DFT results

crystal & space group & system & functional & remark & top zone-centre optical mode [cm⁻¹] \\
\hline
Cd$_2$P$_2$Sr & P$\bar{3}$m1 & - & PBEsol & without LO-TO splitting & 256 \\
NaAg2ScCl6 & R-3 & -1% uniaxial strain along [1-100] & PBEsol & without LO-TO splitting & 282 \\
Mg$_3$S$_2$Se$_4$Zn$_3$ & Cm & - & HSE06 & without LO-TO splitting & 347 \\
TiCuAl & Imma & - & EAM (force field) & without LO-TO splitting & 430 \\